DFT results

We ran r2SCAN+D4 on monoclinic BiIrOS2 in C2/m, monoclinic and found that its ΔHf is -0.71 eV per atom.